cubic Ba2LuTaO6 (space group Fm-3m) by HSE → net spin moment 0.00 μB per atom
orthorhombic Pd2PtAg (space group Cmmm) by r²SCAN → E_f -0.07 eV per atom
Li3(N3)Cl2 (space group C2/m) by r²SCAN → clamped-ion dielectric permittivity ε(∞) 2.73, lowest optic-mode frequency ω_opt,min 113 1/cm, highest zone-centre phonon wavenumber with the longitudinal-optical (LO) correction 2253 1/cm, vibrational frequency of lithium moving in phase with its own copies 274 1/cm
tetragonal ordered K0.5Na0.5AsH2 (space group I4/mcm) by r2SCAN+rVV10 → E_f -0.24 eV per atom
ThRu (space group Cmcm) by r²SCAN → energy width of the hyperbolic regime 0.00 eV, CIE 1976 a,b chroma 1, CIELAB lightness 81, CIELAB a* 0.00, b* value 1, smallest principal value of ħω_p 2.63 eV
Zr3Nb2Si3C (space group P63/mcm) by a learned potential, quasi-harmonic to first order, on a structure that the potential relaxed and DFT didn't → direction-averaged linear CTE at 300 K (MLIP) 6.3 ppm/°C, average coefficient of linear thermal expansion between 300 and 1000 K from a machine-learned interatomic potential 7.0 ppm/°C, mean Grüneisen constant at 300 K using a machine-learned force field 1.52, thermal pressure coefficient at 300 K from a machine-learning potential 3.41 MPa/K, MLIP-predicted coefficient of thermal expansion αa at 300 K 5.2 ppm/°C, linear thermal expansion coefficient along the b axis at 300 K from a machine-learned potential 5.2 ppm/°C
triclinic SrInO(OH)3 (space group P1) by GGA-PBEsol → density 4.35 g cm⁻³
hexagonal ThAl2 (space group P63/mmc), wavelength: 200, thickness: 10 by r²SCAN → smallest principal value of ħω_p 2.83 eV, optical reflectivity at a wavelength of 200 nm 57 %, −ε′/ε″ (200 nm) 0.82, CIELAB lightness 87, CIELAB a* 0.00, b* value 0.00
trigonal RbLaCd3Se5 (space group P3m1) by r2SCAN+rVV10 → E_f -1.25 eV per atom
K3AuSn4 (space group Pmmn) by r²SCAN → cell volume per atom 36.3 A^3/atom
hexagonal BiCl3 (space group P63/m), NSP calculation by r2SCAN+rVV10 → density 5.22 g cm⁻³, cohesive energy of the solid 2.83 eV per atom; vs experiment: BiCl3 (Pna21): density 4.75 g/cm³ (printed as specific gravity); BiCl3 (phase not stated): cohesive energy 2.47 eV per atom (heats of formation)
Ba2CdZnO4 (space group Cm) by r²SCAN → cell volume per atom 16.6 A^3/atom
tetragonal RbCuBr2 (space group P42/m) by r2SCAN+rVV10 → cell volume per atom 37.8 A^3/atom
ZnIn2SeS2 (space group P3m1) by r2SCAN+rVV10 → vertical energy spacing from the valence band edge to the next band below 0.00 eV, minimum energy separation to the next conduction band for states near the CBM 1.43 eV, smallest separation ΔE_min to the next band for near-edge hole states 0.00 eV, average effective mass of the heavier carrier 0.70 m₀, electron–hole directional contrast 14.7
tetragonal Ir5CuZn2B2 (space group P4/mbm) by a learned potential, Reuss's bound at 300 K, on a structure that the potential relaxed and DFT didn't → Reuss bulk modulus at 300 K from a machine-learning interatomic potential 241.8 GPa
cubic MgTiPt2 (space group Fm-3m), wavelength: 633, thickness: 10 by PBEsol, for the best-conducting or the mean polarisation (remark: above a zero of ε1 at 1.96 eV that is too damped to count) → lowest plasmon energy (best-conducting or mean polarization) 15.70 eV
monoclinic TlCa2AsTe4 (space group Cm) by r²SCAN → E_f -1.01 eV per atom
orthorhombic Ca2MgPt2 (space group Immm) by r²SCAN → density 7.47 g cm⁻³, E_hull (compound itself excluded from the hull) -10 meV per atom, cohesive energy of the solid 4.38 eV per atom, Fermi-level density of states 0.41 per eV per atom
trigonal MgZnP (space group P-3m1) by r²SCAN → cell volume per atom 20.4 A^3/atom
rhombohedral YInSe2 (space group R-3m) by r2SCAN with independent particles and rev-vdW-DF2's gap → electronic contribution to the relative permittivity at the independent-particle level 9.50, spread in the absorption edge across light polarizations 0.10 eV
Cs3SiS3 (space group C2/m) by the Bethe-Salpeter equation (on r2SCAN's bands) → total oscillator strength of the lowest bright exciton 0.37 per nm³, energy of the lowest singlet exciton relative to the lowest triplet 180.1 meV, f_osc (first bright exciton, optimal polarization) 1.1 per nm³, lowest singlet exciton binding energy from the Bethe–Salpeter equation 0.644 eV, energy of the first bright exciton relative to the lowest singlet exciton 0.000 meV
orthorhombic Ta3Cr2NiSi3 (space group Amm2) by GGA-PBE → density 10.48 g cm⁻³, E_hull (compound itself excluded from the hull) 25 meV per atom, cohesive energy of the solid 6.21 eV per atom, Fermi-level density of states 0.58 per eV per atom
tetragonal KLi2BAs2 (space group I4/mmm) by HSE → theoretical Eg^dir 2.03 eV
tetragonal Li2AuPS4 (space group I-4) by r²SCAN → net spin moment 0.00 μB per atom